DFT results

We ran DD-RSH-CAM on Zr3S2Se4 in R3, No. 146 (-1% uniaxial strain along [0001]) and found that its calculated band gap is 1.23 eV.

We ran DFT (PBEsol) on In3Ga2P3Sb2 in R3m, No. 160 and found that its bulk modulus is 57 GPa.

We ran PET-MAD-S 1.6 (machine-learned potential) on Ag2PbSiS2Se2 in C2, No. 5 and found that its volume is 23.9 Å³ per atom.

When In3Ga3As4Sb2 in P3m1, No. 156 is calculated with PET-MAD-S 1.6 (machine-learned potential), the volume is 27.7 Å³ per atom.

When CuScSi2O6 in R32, No. 155 is calculated with optB86b-vdW, the mean electron mass is 0.83 electron masses.

We ran SevenNet-0 (machine-learned potential) on Ni2AgAu in P2/m, No. 10 and found that its shear modulus (Hill average) is 34.17 GPa, its Young's modulus (Hill average) is 95.42 GPa, its Poisson's ratio (Hill average) is 0.396, its longitudinal speed of sound in a polycrystal is 4.071 km/s, its transverse speed of sound in a polycrystal is 1.688 km/s and its elastic Debye temperature is 232.6 K.

We ran optB88-vdW on ZrNb2Se4Te2 in P3m1, No. 156 and found that its volume is 25.6 Å³ per atom.

When L12 TiPt3 is calculated with WC, the calculated band gap is 0.00 eV.

When Ca2VN3 in C2/c (on the lattice of Ca2NbN3) is calculated with DFT (r2SCAN) (remark: without LO-TO splitting), the top optical phonon is 743 cm⁻¹.

We ran r2SCANh on MgCd2HgO4 in Cmmm, No. 65 and found that its volume is 12.5 Å³ per atom.

When LaInSe2 in R3m is calculated with hybrid DFT (HSE06), the calculated smallest direct gap is 2.311 eV.

When ScZrCu2Ga2 in P-6m2 is calculated with PET-MAD-S 1.6 (machine-learned potential), the elastic constant C44 is 67.20 GPa, the Poisson's ratio (Hill average) is 0.274, the longitudinal speed of sound in a polycrystal is 5.163 km/s, the transverse speed of sound in a polycrystal is 2.880 km/s and the elastic Debye temperature is 373.8 K.